Formula; Space group; System; Method; Remark; Result
SiBrCl₂_ads → SiCl₂_ads + Br_ads on silicon-terminated tetragonal MoSi₂(112); -; -; harmonic transition-state theory on optB88-vdW//rev-vdW-DF2; the same calculation in rev-vdW-DF2 missed its lab check on barriers; "log10 k_fwd (s⁻¹) at 200 °C 9.5; log10 k_fwd (s⁻¹) at 300 °C 10.0; log10 k_fwd (s⁻¹) at 400 °C 10.4; log10 of the reverse rate coefficient in s⁻¹ per surface site at 300 °C, for unit coverages of the reacting species 7.2"
RhAl; Pm3̄m, No. 221; random substitution of rhodium by ruthenium, 2.8 per 100 lattice sites, or 6% of the Rh sites; PBEsol; -; N(E_F) 0.20 states/(eV atom)
a-InGaZnO₄, surface OH number density = 6.9 per nm²; -; etch step *In + *OH + HF(g) + HF(g) → *In-F + HF(g) + H2O(g) (HF turning OH into H2O, with a second HF as the proton's relay, with its F going to In), 1.16 nm² cell; r2SCAN+rVV10; "one patch of a glass that a learned potential made; the saddle covers only a later part of the step; the surface is metastable, as it has a lower form"; "r(In-F) at the TS, bond formed 2.80 Å; r(F-H) at the TS, bond formed 1.02 Å; r(O-H) at the TS, bond formed 1.00 Å; r‡(F-H), shorter of two cleaved bonds 1.30 Å; F-H distance at the transition state, a bond that the reaction breaks, longer of two 1.55 Å; O-In separation at the saddle point (bond broken in the reaction) 2.21 Å"
bare Cu(111); -; "H2O adsorbed on a full inhibitor layer of methanethiol (bound by MeSH → CH3S* + ½ H2; 6.1 per nm²), 1.48 nm² cell, gas at 10 Pa"; transition-state theory on optB88-vdW//r2SCAN+rVV10; r2SCAN+rVV10 missed its lab check on layers' densities and losses; log10(equilibrium coverage) of the molecularly adsorbed species at 250 °C, as a fraction of sites and with reactions neglected -7.6
Ti; P6₃/mmc, No. 194; C interstitial, most stable site, C next to 6 Ti; r2SCAN; -; "lowest of the three local vibrational mode energies of C (host atoms fixed) 72 meV; C LVM energy (middle of 3 modes, fixed host) 72 meV; highest of the three localised-mode energies of carbon (frozen host) 75 meV"
(O₂)_i in a-GaZnO (Ga:Zn = 1:1); -; at a site beside a void where it rests at charge 0 as a triplet O2 molecule, with O bonded to no metal, and O bonded to no metal; HSE06; "a learned potential made the glass; not checked against measurements, and a related check on crystals missed; one site in one model"; "(0/2-) charge transition level below the CBM 0.96 eV; (0/-) charge transition level below the CBM 1.03 eV; (-/2-) charge transition level below the CBM 0.90 eV"
diamond-cubic Ge; -; F interstitial next to the vacancy, at the measured lattice, charge -2, spin 1/2, about C1 symmetry, nucleus: Ge with 4 Ge at 2.45 to 2.49 Å, 7.57 Å from the atom with the most spin; DD-PBE0 on HSE06 geometries; "probably depends on the cell's size; sensitive to the k-mesh; the isotropic part lacks core polarization"; "⁷³Ge Fermi contact hyperfine interaction -8.02 MHz; anisotropic ⁷³Ge hyperfine coupling constant b (A∥ = a + 2b) -1.76 MHz"
zinc-blende Ge₀.₅Si₀.₅; -; Ru atom occupying a Si lattice site; r2SCAN with HSE06 band edges; "less sure for a partly filled d or f shell; a charge may not be stable"; "(0/-) charge transition level above the VBM 1.04 eV; (0/-) charge transition level below the CBM 0.05 eV"
non-crystalline SiO₂ carrying 4.1 OH per nm² of surface; -; "C atom (in a molecule with no bond to the surface; bonded to 3 H and Hf) of intact adsorbed Hf(MeCp)2Me(OMe), coverage 0.69 per nm²"; r2SCAN on r2SCAN+rVV10 geometries; "one small patch, and a learned potential made the glass; the surface is metastable, as it has a lower form"; "atoms-in-molecules (AIM) charge on C in the ground state -0.37 e; QTAIM charge of C in the presence of the core hole, including the hole's charge -1.21 e; increase in the adsorbate's Bader electron population with the core hole (an overestimate of the charge transfer) 0.05"
zinc-blende GaAs; F-43m; interstitial Mg, charge +2, no free-carrier scattering, 1e20 defects/cm³; r2SCAN + T-matrix and Boltzmann transport; "this method missed its lab check on dopants that give free carriers; the defect's scattering is probably a little low"; "relative lowering of the 300 K lattice thermal conductivity 29 %; extra thermal resistivity at T = 300 K 9.7 m K/kW"
SiMe3(NMe2) adsorbed on hydroxylated monoclinic HfO2(001), with 7.6 bridging OH per nm²; -; coverage 0.95 per nm², intact; RPBE-D3//r2SCAN+rVV10; not checked against measurements; binding energy to the surface (negative if bound) -0.92 eV
monoclinic ZrO₂ (P21/c); -; clamped to the polar phase's (001) plane at +1% biaxial strain, in its own lowest orientation; r2SCAN+rVV10; not checked against measurements; "average low-frequency dielectric constant at constant strain 20.6; out-of-plane static dielectric constant (constant strain, long axis parallel to the film normal, twofold axis perpendicular to it) 16.8; tr(ε_∞)/3 4.92; lowest principal clamped static permittivity ε^S 16.5; intermediate principal component of the static permittivity tensor (clamped) 22.2; largest principal static ε_r at constant strain 23.1"
(O₂)_i in a-InZnO (In:Zn = 1:3); -; at a site beside a void where it rests at charge 0 as a triplet O2 molecule, with O bonded to no metal, and O bonded to Zn at 2.30 Å; DD-PBE0; "a learned potential made the glass; not checked against measurements, and a related check on crystals missed; one site in one model"; "(0/2-) charge transition level below the CBM 0.76 eV; (0/-) charge transition level below the CBM 0.89 eV; (-/2-) charge transition level below the CBM 0.63 eV"
reaction Ru(PhEt)(chd)* → Ru(cyclo[C(CHCH3)CHCHCHCHCH])(chd)* + H* on Ru(0001) precovered with 3.8 NH per nm²; -; 1.59 nm² cell, PhEt: ethylbenzene, chd: 1,3-cyclohexadiene; harmonic transition-state theory on r2SCAN+rVV10//rev-vdW-DF2; "the same calculation in rev-vdW-DF2 missed its lab check on clean surfaces' barriers; any barrier to entering the layer is left out; may be too fast, as any rise to the separated fragments isn't counted"; base-10 logarithm of the reaction probability per incident gas molecule at 300 °C, if not blocked by the layer 0.0
initially adsorbate-free p(2×2) asymmetric-dimer Si(100) slab with F added at an areal density of 13.5 nm⁻²; -; one impact of a neutral 25 eV Ar atom, incident along the normal, aimed at a point 0.1 Å from the highest Si atom, on a line that passes 1.30 Å from F 0.8 Å above the top and 1.50 Å from F 0.6 Å above the top, slab at 0 K; r2SCAN molecular dynamics; "not checked against measurements; one trajectory, not a mean"; "kinetic energy of the scattered Ar 2.20 eV; Ar energy retention on reflection 8.8 %; polar exit angle θ_f of scattered Ar, measured from the normal 23 deg; θ_scat of reflected Ar (measured from the incident direction) 157 deg; kinetic energy of the SiF2 ejected from the front 2.43 eV; exit angle of the SiF2 ejected from the front (from the normal) 18 degrees"
otherwise unpassivated GaN(101̄0) surface; -; "reaction In(CH3)2* → InCH3* + CH3* (decomposition of an adsorbed fragment; the group's CH3 moves to a surface Ga atom that is three or more bonds from its site, and its In atom bonds to a surface N atom that is two bonds from its site) at two bonded surface atoms (Ga-H and N-In(CH3)2), 1.32 nm² cell"; transition-state theory on ωB97M-V//r2SCAN+rVV10; "r2SCAN+rVV10 missed its lab check on barriers; the surface rearranged as it relaxed"; "common logarithm of the reaction rate constant over the barrier (s⁻¹) at T = 700 °C 11.4; common logarithm of the reaction rate constant over the barrier (s⁻¹) at T = 900 °C 11.6; common logarithm of the reaction rate constant over the barrier (s⁻¹) at T = 1100 °C 11.7"
bare Si(100), with buckled dimers (p(2×2)) versus amorphous Al2O3 with 7.2 OH per nm²; -; initial uptake of SiHCl3 with no inhibitor, precursor at 10 Pa; transition-state theory on optB88-vdW//r2SCAN+rVV10 (no better than guessing on published processes); "r2SCAN+rVV10 missed its lab check on sticking probabilities; first steps on ideal surfaces, not a film's selectivity; one patch of a glass that a learned potential made; the slab has a lower form; this approach missed its lab check on selectivity"; "base-10 logarithm of the relative uptake rate on bare silicon versus Al₂O₃ at 400 °C -2.5; base-10 logarithm of the relative uptake rate on bare silicon versus Al₂O₃ at 500 °C -2.5; base-10 logarithm of the relative uptake rate on bare silicon versus Al₂O₃ at 600 °C -2.6"
hydroxylated h-La₂O₃(0001) with 10.0 OH nm⁻²; -; full inhibitor layer of (dimethylamino)trimethylsilane (bound by SiMe3(NMe2) + H* → SiC3H9* + C2H7N), 1.20 nm² cell, 2.5 molecules per nm²; rev-vdW-DF2//r2SCAN+rVV10; "r2SCAN+rVV10 missed its lab check on layers' densities and losses; the slab has a lower form; this layer may not form"; "average energy change of the reaction per molecule -1.03 eV; ΔE_r of re-attaching the weakest-held molecule -1.07 eV"
4H-SiC; -; H interstitial next to a N atom occupying a C lattice site, 4H polytype, charge 0, on the C site with 4 Si at 1.89 Å, atom: N with 4 Si at 1.84 to 1.93 Å, part of the defect; PBEsol ΔSCF on r2SCAN geometries; such values missed their lab check; N 1s XPS chemical shift vs. N on the C site (q = +1) -0.77 eV
the reaction CH3CHC* → CH2CHC* + H* on Ir(211); -; -; harmonic transition-state theory on RPBE//rev-vdW-DF2; -; "log10 k_fwd (s⁻¹) at 200 °C 5.4; log10 k_fwd (s⁻¹) at 300 °C 6.6; log10 k_fwd (s⁻¹) at 400 °C 7.5; log10 of the reverse rate coefficient in s⁻¹ per surface site at 300 °C, for unit coverages of the reacting species 4.3"
aqueous-phase Si-C bond scission by acidic hydrolysis (H₃O⁺) in the Si(OH)₃-CH₂CH₂SiH₃ cluster model of SiC or SiCO; -; 3 further explicit waters, etchant at 1 mol/L, dissociative path; ωB97M-V/SMD//B3LYP-D4; "this method missed its lab check; probably too high, as the hydronium must stay beside the bond"; "electronic energy change on forming the reactant complex from the isolated reactants -40.9 kJ/mol; electronic energy of the first transition state relative to the separated reactants (Si-C breaks and 2 H transfers) 140.9 kJ/mol; electronic energy of the intermediate relative to the separated reactants (with the bond broken and nothing in its place) 43.6 kJ/mol; electronic energy of the post-reactive complex measured from the reactants at infinite separation -122.9 kJ/mol"
RhPb₂; I4/mcm, No. 140; r2SCAN structure; r2SCAN + spin-orbit coupling + Boltzmann transport with a constant mean free path; "the same calculation in r2SCAN missed its lab check; the mean Hall coefficient's sign depends on the scattering that is assumed"; "295 K ordinary Hall coeff. (low field, B along a, − for electrons, + for holes) 1.68 ×10⁻¹⁰ m³/C; low-field ordinary Hall coefficient R_H at 295 K for B ∥ c -4.27 ×10⁻¹⁰ m³/C; directionally averaged low-field Hall coefficient R_0 at T = 295 K -0.303 ×10⁻¹⁰ m³/C"
bare α-Al2O3(0001); -; "surface Al atom (bonded to 3 O, and to Cl of the adsorbate; 0.2 Å above the adsorbate-free surface's top heavy atom; one of 2 alike) beside intact adsorbed SiH2Cl2, coverage 0.73 per nm²"; r2SCAN ΔSCF on r2SCAN+rVV10 geometries; "its lab check passed, but had no case like this; its calibration, in a metal, may not carry over; at best metastable, as a reacted form is lower"; Al 2p3/2 core-level binding energy (CLBE, from the surface's pre-adsorption vacuum level, aligned to one measured peak) 78.91 eV
tetragonal (P42/nmc) HfO2 with Sc on 6.25% of the cation sites and F on 3.12% of the anion sites; -; stress-free, one quasi-random Hf30Sc2O62F2 cell; LDA; not checked against measurements; tr(ε_∞)/3 5.13
gas-phase formation of MoH(O)₂Br and BH₂Br from MoO₂Br₂ and BH₃ via ligand exchange; -; -; CCSD(T)//ωB97X-D3(BJ); not checked against measurements; ΔH of reaction at 298 K 47.3 kJ/mol
c-In₂O₃; -; Mo atom occupying an In lattice site, on the In site with 6 O neighbours at a mean 2.19 Å, net spin 0 μB at charge +3 and 1 μB at charge +2; r2SCAN; "the host also self-traps holes; from an extrapolated curve; such barriers missed their lab check, and real ones can be far lower"; hole capture barrier from Marcus theory (initial charge state +2) 0.04 eV
Si3Ge (P-4m2) with Sb on 12.5% of the Ge sites (1.5×10²¹ cm⁻³); -; ordered alloy, periodic array of neutral dopants, at the undoped r2SCAN lattice, no spin-orbit coupling; LAK on r2SCAN geometries; "the same calculation in HSE06 missed its lab check; the sampled k-points may miss some valleys"; "Fermi level position above the VBM 1.371 eV; m*_e,opt 0.468 m0; bare plasma energy 2.11 eV"
electron-impact fragmentation of ScCl₃(PH₃) gas into the anion ScCl₃⁻ and the cation PH₃⁺; -; -; ωB97M-V//ωB97X-D3(BJ); not checked against measurements; thermodynamic threshold energy at 0 K 8.79 eV
β-Si₃N₄; P6₃/m, No. 176; As atom occupying a N lattice site, on the N site with 3 Si neighbours at a mean 1.74 Å, net spin 1 μB at charge +1 and 0 μB at charge 0, in a metastable form at charge +1; HSE06; "one charge is never the lowest (negative U); such values missed their lab check"; emission FWHM at 0 K for electron capture in charge state +1 0.56 eV
face-centered cubic Rh; -; migration of the Rh vacancy, path: a nearest-neighbour hop; RPBE; the same calculation in PBEsol missed its lab check; "ΔV_m (> 0 if the migration barrier rises under compression) 3.1 Å3; strain derivative of the migration barrier for biaxial strain in the (111) plane (tensile positive), minimum over orientations -82 meV/%; strain derivative of the migration barrier for biaxial strain in the (111) plane (tensile positive), maximum over orientations -58 meV/%; lower limit over orientations of the slope of hopping barrier versus tensile strain, uniaxial loading along [100] -119 meV/%; largest (most positive) strain coefficient of the migration energy among orientations, under uniaxial tension along [100] 31 meV/%"
zinc-blende GaP; F-43m; V on Ga's site, neutral, 2 unpaired electrons, 1e20 defects/cm³; HSE06 (partly with r2SCAN force constants) + T-matrix and Boltzmann transport; "the same calculation in r2SCAN missed its lab check; leaves out scattering by the defect's spin or reorientation; from a small supercell, whose images affect the defect strongly"; "mean defect scattering rate of 0.5 THz phonons 0.0088 ns⁻¹; mean defect scattering rate of 1 THz phonons 0.16 ns⁻¹; mean defect scattering rate of 1.5 THz phonons 0.96 ns⁻¹; mean defect scattering rate of 2 THz phonons 3.9 ns⁻¹; mean defect scattering rate of 3 THz phonons 20 ns⁻¹"
amorphous In-Ga-Zn oxide (In:Ga:Zn = 1:1:2); -; "Zn atom (bonded to 3 O; 3.46 Å from the defect) at an O vacancy holding two H (charge +2; as one H on metal and a hydroxyl; the missing O was bonded to 1 In, 1 Ga and 2 Zn; nearest metals In at 2.0 Å, Zn at 2.2 Å, Zn at 2.4 Å, Ga at 2.6 Å and Zn at 3.5 Å)"; r2SCAN; "not checked against measurements; a learned potential made the glass; includes a lasting rearrangement of the glass; without the cell's charged background, about 0.2 eV higher per unit of positive charge; with the core hole its sign may differ"; "initial-state Zn 1s core-level shift (CLS) from the mean Zn binding energy in the defect-free film 0.50 eV; change in the atom's initial-state Zn 1s binding energy on introducing the defect -0.36 eV"